Calculated properties

In3OTe (Pm-3m) by r²SCAN+rVV10 → atomic volume 23.7 Å³/atom
Al4BiSb3 (I-42m), (102) surface by r²SCAN+rVV10 → surface energy per unit area 0.71 J/m^2
Al2 Nb1 Ti3 (P-3m1, no. 164) by r2SCAN → shear modulus 68 GPa, modulus of elasticity in tension 175 GPa
Cl1 Ho1 O1 (P4/nmm, no. 129) by derived from a search for surface states (r²SCAN+rVV10) (remark: 4f levels left out) → surface-to-bulk band gap ratio (semilocal DFT) 97 %